Computed values

SnTiF8 (Cmmm), Pb at the Ti position (PbTi), substituted fraction x = 1/4 | LDA (remark: doubtful: it includes the strain energy of another functional's geometry) | energy of substitution 8.16 eV
Sn3SiO8 (Cmmm), Cl substituting for O (next to 1 Si and 2 Sn), 1 in 16 | LDA (remark: doubtful: it includes the strain energy of another functional's geometry) | energy of substitution 4.47 eV
L12 Pd3Ti (Pm-3m), Zr at the Ti position (ZrTi), substituted fraction x = 1/8 | PBEsol | energy of substitution -0.60 eV
rhombohedral Sb (R-3m), Te substituting for Sb, 1 in 32 | LDA (remark: doubtful: it includes the strain energy of another functional's geometry) | energy of substitution 0.19 eV